{"formula": "KLa2NaO12Sn4", "sg": "I4/mmm, no. 139", "xc": "PBEsol", "remark": "doubtful: the cell and its end members may not have kept one structure", "energy relative to the composition-weighted average of KLaSn2O6 and NaLaSn2O6 in their P4/mmm forms [meV/atom]": 0.255}